r2SCAN+rVV10 predicts that the reaction O-Sb(OEt)2* + H2O + H2O → O-Sb(OH)(OEt)* + EtOH + H2O (co-reactant's ligand exchange; following O-H* + Sb(OEt)3 → O-Sb(OEt)2* + EtOH; the grafted Sb is bonded to one O of the surface) on hydroxylated α-cristobalite SiO$_2$(101) with 4.9 single silanols per nm² (1.63 nm² surface cell) (remark: this method missed its lab check on barriers) has an activation barrier (from the adsorbed state) of 0.77 eV, a transition-state energy (relative to the separated reactants) of -0.61 eV, a reverse barrier (from the adsorbed products) of 0.11 eV and an overall barrier (largest rise from any state to a later one, desorption included) of 1.62 eV.